{"formula": "amorphous InGaZnO4", "case": "O atom (bonded to 4 Zn at 1.89 to 2.00 Å), defect-free, quenched sample 1", "xc": "LAK on r2SCAN geometries", "remark": "such values missed their lab check; a learned potential made the glass", "electric quadrupole coupling constant C_Q of the O-17 nucleus [MHz]": -2.30}